## hexagonal W2V3C5 [P-6m2]
DFT (r2SCAN) results
formation energy from the elements: -0.21 eV per atom

## TiNb2Si2C5 [R3m]
PET-OMat-S (machine-learned potential) results
formation energy from the elements: 0.05 eV per atom

## rhombohedral Hf2TaTi3N6 [R32]
WC results
remark: doubtful: it includes the strain energy of another functional's geometry
formation energy from the elements: -1.99 eV per atom

## monoclinic PbSiS2Se2 [C2]
hybrid DFT (HSE06) results
formation energy from the elements: -0.34 eV per atom